Calculations on the 2D heterostructure MoSeTe/GaS with r2SCAN+rVV10 with HSE06 band edges (remark: this method failed a lab check: barrier for holes) yield a barrier height for holes going from GaS to MoSeTe of -1.824 eV. With r2SCAN+rVV10, we obtain for Pmmn CuTe(001) on Fm-3m CaF2(111) (remark: this method failed a lab check: work of separation) a work of interfacial separation of 0.26 J m⁻². With r2SCAN+rVV10, we obtain for the tetragonal TiSb2 (110)/matlockite-type NdOCl (001) interface (remark: this method failed a lab check: work of separation) a work of interfacial separation of 0.37 J m⁻². Calculations on the Tm0.7Sr0.3O1.35/GaN interface with DFT-r2SCAN (remark: a learned potential made the glass) yield a density of the insulating layer of 7.298 g/cm³ and an ε∞ of the gate dielectric of 3.505. With r2SCAN+rVV10 with HSE06 band edges, we obtain for a film of t-HfO2 (001) on rhombohedral IrF3 (10-14) a barrier height for holes going from HfO2 to IrF3 of -2.00 eV and a barrier height for electrons going from IrF3 to HfO2 of 1.08 eV. Calculations on the tetragonal CuAl2 (110)/tetragonal Pb2ZrTiO6 (110) [perovskite (100)] interface with r2SCAN+rVV10 yield a shortest interatomic distance across the interface of 1.83 Å and a potential step due to the interface dipole of 1.34 eV. With r2SCAN+rVV10, we obtain for the cubic TmAu (110)/ferroelectric orthorhombic HfO2 (110) interface a shortest interatomic distance across the interface of 2.12 Å and a potential step due to the interface dipole of 0.79 eV. Calculations on the interface between TaNi3 and AlGaN2 (0001) with r2SCAN with HSE06 band edges (remark: this method failed its lab check) yield an electron injection barrier of 1.46 eV and a hole injection barrier of 2.73 eV. Calculations on Im-3m Ta(100) on Fm-3m ScN(100) with r2SCAN+rVV10 with HSE06 band edges (remark: this method failed a lab check: a barrier's change between two metals on one substrate) yield an electron injection barrier of -0.08 eV and a hole injection barrier of 1.00 eV. Calculations on a film of cubic BAs (111)A on cubic BeS (111)B, fit 2 with r2SCAN+rVV10 (remark: not checked against measurements) yield a barrier height for holes going from BAs to BeS of 2.80 eV and a barrier height for electrons going from BeS to BAs of 0.54 eV. With r2SCAN+rVV10, we obtain for the orthorhombic Pd2B (010)/orthorhombic RuSb2 (101) interface a shortest interatomic distance across the interface of 2.09 Å and a potential step due to the interface dipole of 0.00 eV. With r2SCAN+rVV10, we obtain for the tetragonal MoSi2 (001)/orthorhombic LaBO3 (101) interface (remark: this method failed a lab check: work of separation) a work of interfacial separation of 0.79 J m⁻². Calculations on a crystalline Cr3Be gate on Al2O3 with DFT-r2SCAN (remark: a learned potential made the glass) yield a metal work function after separation from the dielectric of 4.669 eV and an unrelaxed W_sep of 2.701 J m⁻². Calculations on the interface between Ti3Pt5 and 4H-SiC (0001) with DFT-r2SCAN yield an interfacial energy γ of 1.63 J m⁻². Calculations on the monoclinic Pt5Se4 (001)/cubic Si (110) interface with r2SCAN+rVV10 yield a shortest interatomic distance across the interface of 2.38 Å and a potential step due to the interface dipole of 0.43 eV. Calculations on Pnnm CuSe2(010) on P63mc CdSe(10-10) with r2SCAN+rVV10 (remark: this method failed a lab check: work of separation) yield a work of interfacial separation of 0.32 J m⁻².